* Mg4SnSiO8 (space group F-43m, no. 216), +1.5% equibiaxial strain in (001): rigid-ion Morse (force field) E_strain 2.536 meV/atom, mean in-plane normal stress in the tension-positive convention 2.457 GPa
* SnSTe, free-standing 2D crystal, isotropic in-plane strain of +1%: SevenNet-0 (machine-learned potential) E_strain 0.654 meV/atom, average in-plane stress (tensile positive) 0.873 N/m
* NiO, free-standing 2D crystal, isotropic in-plane strain of +2%: rigid-ion Morse (force field) E_strain 15.78 meV/atom, average in-plane stress (tensile positive) 2.958 N/m
* Lu2Ni3Si5 (space group Ibam, no. 72), +2% axial strain along [010] at fixed cross-section: PET-OMat-S (machine-learned potential) E_strain 3.817 meV/atom, σ_uniaxial (tensile > 0) 4.072 GPa
* Bi2Sb2Se3Te3 (space group R3m, no. 160), +1% uniaxial strain parallel to [1-100]: PBE+D3(BJ) E_strain 0.530 meV/atom, σ_uniaxial (tensile > 0) 0.584 GPa
* ordered Ge0.625Si0.375 (space group Pmm2, no. 25), -1.5% uniaxial strain parallel to [100]: r²SCAN E_strain 2.515 meV/atom, σ_uniaxial (tensile > 0) -2.389 GPa
* TaNbS8 (space group P422), +2.4% shear strain between [100] and [001]: PET-MAD-S 1.6 (machine-learned potential) E_strain 1.540 meV/atom, shear stress τ 1.063 GPa
* Sn3GeSi2N8 (space group Pm, no. 6), +2% uniaxial strain parallel to [001]: SevenNet-0 (machine-learned potential) E_strain 2.124 meV/atom, σ_uniaxial (tensile > 0) 2.491 GPa
* 4H-SiC, (0001) in-plane biaxial strain of +1.5%, no out-of-plane cell relaxation: Tersoff (force field) E_strain 8.468 meV/atom, mean in-plane normal stress in the tension-positive convention 8.681 GPa
* MgCr2O4 (space group I41/amd, no. 141), +2% equibiaxial strain in (001): PET-OMat-S (machine-learned potential) (remark: doubtful) E_strain 6.146 meV/atom, mean in-plane normal stress in the tension-positive convention 4.138 GPa
* Ba3Ti2SnO9 (space group Amm2, no. 38), +1.6% uniaxial strain parallel to [001]: SevenNet-l3i5 (machine-learned potential) E_strain 1.855 meV/atom, σ_uniaxial (tensile > 0) 2.602 GPa
* AgPd (space group P3m1, no. 156), +2.4% equibiaxial strain in (11-20): EAM (force field) E_strain 9.747 meV/atom, mean in-plane normal stress in the tension-positive convention 4.047 GPa